Computed values

formula  case  method  remark  result
hydrogen interstitial defect in amorphous In-Sn-Zn oxide of metal composition In:Sn:Zn = 1:1:1  mean across sites  HSE06 (relaxed in HSE06)  a learned potential made the glass; not checked against measurements; in r2SCAN it would probably ionise first at some sites; a larger cell would probably lower r2SCAN's barrier at some sites  min. hopping barrier (single hop), H moving among metals, charge state -1 1.00 eV
Cl_O in a-InGaZnO4 (cooling rate 270 K/ps)  mean across sites  HSE06 (relaxed in HSE06)  a learned potential made the glass; not checked against measurements; a lower hop is often missed; one hop doesn't show how mobile it is; the sites that gave a value needn't be typical  minimum Cl jump barrier, charge state +1 1.80 eV